First-principles data

C_O with added H near the a-HfO$_{2}$/a-InGaZnO$_{4}$ interface (in the amorphous InGaZnO$_{4}$, 0.9 Å away from interface 1) was studied in HSE06 (remark: one site in one model; this method missed its lab check), where its isotropic hyperfine constant a$_{iso}$ for C$\bar{1}$3 on the atom carrying the most spin, charge state +2 equals 48.3 MHz. Within HSE06, a near-interfacial C_i defect in the SiO$_{2}$-on-4H-SiC(1$\bar{1}$00) structure (4H-SiC, 2.4 Å in from interface 1, coordinated by 1 C and 2 Si when charged +2 and by 1 C and 3 Si when charged -2) (remark: one site in one model; its depth differs with its charge; this method missed its lab check; includes rebonding) is found to have a vertical charge transition level (charge -2 to -1) above the valence-band maximum of 4H-SiC of 2.34 eV, a relaxation energy after the vertical transition from charge -2 to -1 of 0.55 eV and a configuration-coordinate difference ΔQ between the -1 and -2 charge states of 5.8 amu^½ Å. Within LAK on r2SCAN geometries, an O atom (bonded to 2 In and 1 Ga; 2.63 Å from the defect) at interstitial H (charge +1; as a hydroxyl; nearest metals Zn at 2.5 Å, Ga at 2.5 Å, Zn at 2.5 Å, In at 2.7 Å and In at 2.7 Å) in a-InGaZnO (In:Ga:Zn = 2:1:2) (remark: such values missed their lab check; a learned potential made the glass; includes a lasting rearrangement of the glass) is found to have a ¹⁷O NMR quadrupolar coupling parameter C_Q of 3.60 MHz. The recoil ejection of H from the surface of β-Si$_{3}$N$_{4}$(0001) functionalized with 6.0 F/nm² and 6.0 NH/nm² (kick 50° from the outward normal at a random open azimuth to the H atom, which has 1 H-N bond to the surface and lies 0.45 Å below the highest atom, 1.50 nm² cell at 0 K, one trajectory after a recoil of 7.674 eV) was studied in r2SCAN molecular dynamics, where its vertical rise Δz of H at 2.5 fs equals 0.52 Å, its vertical rise Δz of H at 14.07 fs equals 1.00 Å, its vertical rise Δz of H at 23.62 fs equals 1.52 Å, its vertical rise Δz of H at 29.57 fs equals 2.03 Å, its vertical rise Δz of H at 34.5 fs equals 2.53 Å and its vertical rise Δz of H at 39.26 fs equals 3.03 Å.